Calculated properties

At the HSE06 level, C6H20N2S6 (P2/c, #13) shows a calculated energy gap of 2.9 eV.
According to r²SCAN, C2 Hf3 N1 (Immm, #71) has an avg. Im ε_inter for λ from 800 to 2500 nm of 4.9.